## α-cristobalite SiO2(101) with 4.9 single silanols per nm², band of the Al-O stretch of OH bonded to Al and Hf (mixed with the Hf-O stretch of OH bonded to Al and Hf; Hf-O stretch of OH bonded to Hf and Si; one mode per cell) at the reacting site after the step Hf-O-H* + AlMe3 → Hf-O-AlMe2* + CH4 (earlier: HfCl4 binds at O-H and loses Cl as HCl, then H2O replaces the grafted group's Cl with OH, releasing HCl (three times)), 1.6 nm² cell
r2SCAN+rVV10 results
remark: such values missed their lab check in r2SCAN+rVV10; the product may have lower forms; less sure, as it couples to atoms that were held
harmonic wavenumber: 441 cm-1
harmonic wavenumber with D in place of H: 412 cm-1